First-principles data

Formula & Space group & Method & States at the Fermi level [per eV per atom] \\
\hline
rhombohedral Al6Ti7 & R-3m, No. 166 & r2SCAN & 0.59 \\
tetragonal Ir6TiW & P4/mmm, No. 123 & r2SCAN & 0.28 \\
hexagonal Ge6HfV6 & P6/mmm, No. 191 & r2SCAN & 0.41 \\
monoclinic GaGeZr2 & P21/m, No. 11 & r2SCAN & 0.38 \\